Simulation summary

CrPt4 [I4/m] / PBEsol (remark: not the ground state) / ΔEf: -0.1 eV/atom
CdGeBi2 [I-42d] / PET-MAD-S 1.6 (machine-learned potential) / volume per atom: 35 Å3/atom
NaAuS2 [P4/mbm] / BEEF-vdW / volume per atom: 22 Å3/atom
Nb4ZnGaC2 [P-6m2] / HSE06 / volume per atom: 14 Å3/atom